Simulation summary

Crystal & Symmetry & System & Theory & Remark & Result \\
\hline
K2NdP2S7 & P21/c & (001) facet, S-terminated, with S and K beneath, from the bulk band edges & r2SCAN+rVV10 & 4f levels left out & E_vac − E_CBM 3.66 eV \\
ordered Ga1.5Al0.5O3 & R-3 & (0001) facet, Ga-terminated, with 3 O and Al beneath & r2SCAN & - & specific surface energy 1.14 J/m^2 \\